Calculated properties

DFT-PBEsol predicts that the band of the Si-O stretch of OH bonded to Si (mixed with the motion of the slab's own bonds; the higher in wavenumber of 2 such; one mode per cell) at the reacting site after the step O-Ru(C5H5)* + H2O → O-Ru(OH)* + CpH (earlier: RuCp2 binds at O-H and loses Cp as CpH) on α-cristobalite SiO2(101) with 4.9 single silanols per nm² (1.6 nm² cell) (remark: such values missed their lab check in r2SCAN+rVV10; the product may have lower forms) has a harmonic normal-mode frequency of 1017 cm⁻¹.